- gas-phase dissociation SiMe(SiH3) → SiMe + SiH3: ωB97M-V//ωB97X-D3(BJ) (remark: not checked against measurements) bond dissociation energy at 0 K 2.63 eV
- gas-phase dissociation SiBr(OMe)3 → SiBr(OMe)2 + OCH3: ωB97M-V//ωB97X-D3(BJ) (remark: not checked against measurements) bond dissociation energy at 0 K 5.20 eV
- gas-phase dissociation GaMe(PH3) → Ga(PH3) + CH3: CCSD(T)//ωB97X-D3(BJ) (remark: not checked against measurements) bond dissociation energy at 0 K 2.60 eV
- gas-phase dissociation Ta(NMe2)3 → Ta(NMe2)2 + NMe2: ωB97M-V//ωB97X-D3(BJ) (remark: not checked against measurements) bond dissociation energy at 0 K 3.67 eV
- gas-phase dissociation TaCl5(NCMe) → TaCl4(NCMe) + Cl, NCMe: acetonitrile: r²SCAN-D4//ωB97X-D3(BJ) (remark: not checked against measurements) bond dissociation energy at 0 K 3.72 eV
- the gas-phase dissociation LiMe → Li + CH3: CCSD(T)//ωB97X-D3(BJ) (remark: not checked against measurements) bond dissociation energy at 0 K 2.03 eV
- gas-phase dissociation GaMe2(NHtBu) → GaMe(NHtBu) + CH3: ωB97M-V//ωB97X-D3(BJ) (remark: not checked against measurements) bond dissociation energy at 0 K 3.27 eV
- gas-phase bond fission of ScF2 yielding ScF + F: CCSD(T)//ωB97X-D3(BJ) (remark: not checked against measurements) bond dissociation energy at 0 K 6.44 eV